DFT results

When V_Zr× in Hf3N5TiZr (space group R3m, #160) (40-atom cell) is calculated with DFT-PBEsol, the electronic DOS in a window of about ±0.4 eV centered on the Fermi energy is 0.292 states/eV per atom.